compound; system; theory; remark; result
bare GaN(10-10); "C atom (in C8H13Pt; bonded to H, 2 C and Pt; one of 2 alike) of reacted Pt(MeCp)Me3 (split into C8H13Pt (on Ga and N) and CH3 (on Ga)), coverage 1.01 per nm²"; HSE06 ΔSCF on r²SCAN+rVV10 geometries; "its lab check passed, but had no case like this; other products may be lower"; BE(C 1s) relative to E_vac of the surface prior to adsorption (single-line experimental calibration) 289.84 eV
atomic F adsorbed on Si-terminated tetragonal WSi2(112) precovered with 4.8 Cl per nm²; 1.24 nm² cell; optB88-vdW//rev-vdW-DF2; "the same calculation in rev-vdW-DF2 missed its lab check on clean surfaces; the surface itself rearranges; the layer rearranges into a higher form than its reference, and a lower one may exist"; "adsorbate binding energy (negative = attractive) -4.97 eV; change in adsorbate binding energy from the clean surface (positive = weakened, negative = strengthened) 0.67 eV"